First-principles data

| Compound | Space group | Theory | Result | experiment |
|---|---|---|---|---|
| Ag1 Lu1 Mo2 O8 | I-4 | r2SCANh | computed minimum vertical gap between the valence and conduction bands 3.18 eV; crystal density 6.68 g/cc; energy above the convex hull of competing phases -14 meV per atom | Ag1 Lu1 Mo2 O8 (scheelite-type, I41/a): band gap = 3.08 eV |
| NaCuMoO4(OH) | Pnma | r2SCAN meta-GGA | computed minimum vertical gap between the valence and conduction bands 1.37 eV | - |
| Br4 Cs2 I2 Ti1 | I4/mmm | HSEsol | computed minimum vertical gap between the valence and conduction bands 2.21 eV; computed band gap with SOC 1.92 eV; crystal density 4.49 g/cc; energy above the convex hull of competing phases 5 meV per atom | Br4 Cs2 I2 Ti1 (phase not stated): band gap = 1.38 eV |
| GdNiSb | F-43m | r2SCAN meta-GGA | computed minimum vertical gap between the valence and conduction bands 1.11 eV | - |